DFT results

rVV10 predicts that hcp cadmium has an elastic stiffness c33 of 37.9 GPa, an elastic stiffness c44 of 7.0 GPa and an elastic stiffness c66 of 7.9 GPa. Measurements on Cd (P63/mmc) find a C33 of 51.3 GPa (hexagonal, single crystal, 293 K, isothermal), a C44 of 18.5 GPa (hexagonal, single crystal, 293 K, ultrasonic) and a C66 of 37.74 GPa (single crystal, 300 K).